Simulation summary

[DD-r2SCAN] monoclinic hafnium dioxide, Se-for-O substitution (Se_O), O site with Hf coordination number 3 and average bond distance 2.08 Å, supercell moment 0 μB for charge +4, 1 μB for charge +3, metastable atomic arrangement for charge +4 (remark: it has rearranged away from the named sites; one charge is never the lowest (negative U); the host also self-traps holes; such barriers missed their lab check, and real ones can be far lower): classical capture barrier from the configuration-coordinate curves (hole capture at charge +3) = 0.02 eV, Marcus capture barrier (hole capture at charge +3) = 0.01 eV